First-principles data

We ran PET-OMat-S (machine-learned potential) on RhNiSi4 [R-3m] and found that its volume is 14.3 Å³/atom.

When Sc on the Mn site in cubic MnAl (manganese aluminum) [No. 221] (1 of 16 replaced) is calculated with PBEsol+DMFT, the largest lasting moment of a d shell in the paramagnet is 2.575 μB and the largest instantaneous moment of a d shell is 2.946 μB.

When a neutral Mg-on-Zn antisite in Mg2ZnSb2 [P3m1] (45-atom cell, from the pure elements) is calculated with optB88-vdW (remark: doubtful: it includes the strain energy of another functional's geometry), the defect formation energy is -0.76 eV.

When half-Heusler NbCoGe(1 1 0) (film thickness 10.0 Å) is calculated with GGA-PBEsol, the ionization energy is 4.29 eV.

When the (111) surface of Cs2PoAt6 [Fm-3m] (13.8 Å film) is calculated with r²SCAN+D3(BJ), the ionization energy is 5.63 eV.

We ran r²SCAN on the (001) surface of Zr3Cu4Al2 [C2/m] (14.1 Å film) and found that its density of states within about 0.2 eV of the Fermi level is 0.784 states/eV per atom.

We ran BEEF-vdW on cubic lead aluminum tantalum oxide Pb₂AlTaO₆ [No. 225] and found that its calculated widest gap near the Fermi level is 2.908 eV and its calculated gap between filled and empty levels is 2.908 eV.

We ran r²SCAN+D3(BJ)-ATM on Bi on the Sn site in trigonal barium hafnium tin oxide Ba₃HfSn₂O₉ [No. 164] (16.7% Bi substitution) and found that its net spin moment of the cell is 0.926 μB and its largest spin moment on one atom is 0.160 μB.